Simulation summary

1. ilmenite CdSnO3 (R-3), (11-20) surface, 5.5 Å film: DFT-PBEsol E$_{vac}$ − E$_{CBM}$ 5.3 eV
2. In$_3$P$_2$Sb(11-20) surface (P3m1, No. 156), d$_{slab}$ = 4.4 Å: DFT (LDA) E$_{vac}$ − E$_{CBM}$ 3.9 eV
3. Ge (germanium) (P4$_3$2$_1$2, No. 96), (001)-oriented surface, 8.9 Å layer with hydrogen surface passivation: PBE+rVV10L E$_{vac}$ − E$_{CBM}$ 3.8 eV
4. GeSi$_3$(11-20) surface (R3m, No. 160), 7.8 Å layer with hydrogen surface passivation: DFT (LDA) E$_{vac}$ − E$_{CBM}$ 3.7 eV